Calculated properties

Task: estimate the r2SCAN+rVV10 result for RuCp2 adsorbed on bare monoclinic HfO2(001) (coverage 0.95 per nm², intact) (remark: the surface is metastable, as it has a lower form; a bond of the surface opens).
Answer: length of the shortest adsorbate-to-surface C-Hf bond 2.59 Å, largest change in C–C bond distance upon adsorption 0.042 Å and maximum change in Ru–C bond length upon adsorption -0.026 Å

Q: What does rev-vdW-DF2 give for CH2CNH on the Hf/N-terminated (100) surface of HfN?
A: The d(C_ads–Hf_surf), shortest is 2.34 Å, the d(N_ads–Hf_surf), shortest is 2.24 Å, the longest C–H bond in the adsorbed species is 1.11 Å, the length of the C–C bond in the adsorbed state is 1.44 Å, the length of the C–N bond in the adsorbed state is 1.36 Å and the length of the N–H bond in the adsorbed state is 1.04 Å.